Computed values

Cr2CoIr (I4/mmm), 193Ir Mössbauer spectrum; DFT-r2SCAN; quadrupole splitting (Ir): 1.03 mm/s; field gradient Vzz (Ir): 6.50 ×10²¹ V/m²; field gradient's asymmetry (Ir): 0.39
Sr2IrZn3Sn4 (P-4m2), 193Ir Mössbauer spectrum; DFT-r2SCAN; quadrupole splitting (Ir): -0.82 mm/s; field gradient Vzz (Ir): -5.29 ×10²¹ V/m²; field gradient's asymmetry (Ir): 0.00